Calculated properties

SrAcAlO₄ (No. 107) / HSE06+BSE / index of refraction n at a wavelength of 589 nm accounting for electron-hole attraction: 2.085
zinc-blende MgSe (F-43m) / HSE06+BSE / index of refraction n at a wavelength of 589 nm accounting for electron-hole attraction: 2.450 [experiment: MgSe (phase not stated): refractive index = 2.48 (at 589 nm)]
ordered Mg₀.₇₅Zn₀.₂₅Se (No. 38), +2% biaxial (010) strain at constant perpendicular cell length / HSE06+BSE / index of refraction n at a wavelength of 589 nm accounting for electron-hole attraction: 2.504
tetragonal ZrO₂, strained +1.5% in shear between [100] and [001] / HSE06+BSE / index of refraction n at a wavelength of 589 nm accounting for electron-hole attraction: 2.340 [experiment: ZrO2 (tetragonal, P42/nmc): refractive index = 2.05 (film, visible region, approximate)]
KTlI₂ (No. 160), keeping the RbTlI₂ lattice / HSE06+BSE / index of refraction n at a wavelength of 589 nm accounting for electron-hole attraction: 2.284
AlGa₂PO₇ (No. 8) / HSE06+BSE / index of refraction n at a wavelength of 589 nm accounting for electron-hole attraction: 1.790
Ga₂O₃ (No. 148), keeping the Al₂O₃ lattice / G0W0+BSE / index of refraction n at a wavelength of 589 nm accounting for electron-hole attraction: 1.926 [experiment: unstrained Ga2O3 (C2/m): refractive index = 1.93]
Cd₂GeO₄ (No. 121) / G0W0+BSE / index of refraction n at a wavelength of 589 nm accounting for electron-hole attraction: 1.899
Rb₂CaCl₂I₂ (No. 139), under 3 GPa pressure / HSE06+BSE / index of refraction n at a wavelength of 589 nm accounting for electron-hole attraction: 1.954
ordered Sr₀.₂₅Ca₀.₇₅O (No. 221), (001) in-plane biaxial strain of +2% / HSE06+BSE / index of refraction n at a wavelength of 589 nm accounting for electron-hole attraction: 2.017
Sr₂GeO₄ (No. 139), +2% biaxial (001) strain at constant perpendicular cell length / HSE06+BSE / index of refraction n at a wavelength of 589 nm accounting for electron-hole attraction: 2.058
MgGa₂SnO₆ (No. 146) / HSE06+BSE / index of refraction n at a wavelength of 589 nm accounting for electron-hole attraction: 2.042
Ge2N2O (Cmc21), +3% uniaxial strain along [010] / HSE06+BSE / index of refraction n at a wavelength of 589 nm accounting for electron-hole attraction: 2.083 [experiment: Ge2N2O (phase not stated): refractive index = 1.8 (film, GeO2 layer nitrided by long ammonia anneal)]
RbLiBr2 (Immm) / HSE06+BSE / index of refraction n at a wavelength of 589 nm accounting for electron-hole attraction: 1.819
BeGa₂SiN₄ (No. 121), keeping the BeAl₂SiN₄ lattice / HSE06+BSE / index of refraction n at a wavelength of 589 nm accounting for electron-hole attraction: 2.290
HfZrO4 (Pmmn), +0.75% shear strain between [010] and [100] / HSE06+BSE / index of refraction n at a wavelength of 589 nm accounting for electron-hole attraction: 2.305
HfSnO4 (P2/c) / HSE06+BSE / index of refraction n at a wavelength of 589 nm accounting for electron-hole attraction: 2.040
AgLaO2 (P63/mmc) / HSE06+BSE / index of refraction n at a wavelength of 589 nm accounting for electron-hole attraction: 2.377
CdSiN₂ (No. 122) / HSE06+BSE / index of refraction n at a wavelength of 589 nm accounting for electron-hole attraction: 2.435
Sr₄ZnO₅ (No. 79), keeping the Ca₄ZnO₅ lattice / HSE06+BSE / index of refraction n at a wavelength of 589 nm accounting for electron-hole attraction: 1.994
Ba₂BiNbO₆ (No. 148), (0001) in-plane biaxial strain of +2% / HSE06+BSE / index of refraction n at a wavelength of 589 nm accounting for electron-hole attraction: 2.589
SnHfO₃ (No. 160) / HSE06+BSE / index of refraction n at a wavelength of 589 nm accounting for electron-hole attraction: 2.540
Sr₅MgS₆ (No. 12), ε_[010] = +1.2%, uniaxial / HSE06+BSE / index of refraction n at a wavelength of 589 nm accounting for electron-hole attraction: 2.372
NaAgS (No. 67) / HSE06+BSE / index of refraction n at a wavelength of 589 nm accounting for electron-hole attraction: 2.457